First-principles data

Compound & Case & Method & Remark & Isotropic component of the tin-119 hyperfine tensor [MHz] & ¹¹⁹Sn dipolar hyperfine coupling T (A∥ = a$_{iso}$ + 2T) [MHz] \\
\hline
cassiterite (SnO$_2$) & Co$_{Sn}$ defect, charge 0, spin 1/2, about D2h symmetry, nucleus: Sn with 6 O at 2.05 to 2.08 Å, 3.15 Å from the atom with the most spin, mean of 2 alike & PBEsol on HSE06 geometries & the isotropic part lacks core polarization & 70.9 & -0.67 \\